DFT results

When stannite Cu2ZnSiTe4 in I-42m is calculated with r2SCAN meta-GGA, the bulk modulus is 56 GPa.
We ran r2SCAN meta-GGA on AlPSi in R3m and found that its bulk modulus is 91 GPa.
When Ca2LaO6Ta in Pc is calculated with r2SCAN meta-GGA, the bulk modulus is 140 GPa.
When lead disulfide in P-3m1 is calculated with r2SCAN+rVV10, the bulk modulus is 34 GPa.
When Ga2Sc3Zn in P-3m1 is calculated with r2SCAN meta-GGA, the bulk modulus is 85 GPa.
When LaRh2B2C in I4/mmm is calculated with r2SCAN meta-GGA, the bulk modulus is 198 GPa.
When C4Hf3Ti in R-3m is calculated with r2SCAN meta-GGA, the bulk modulus is 246 GPa.
When Rb4OBr2 in I4/mmm is calculated with r2SCAN+rVV10, the bulk modulus is 17 GPa.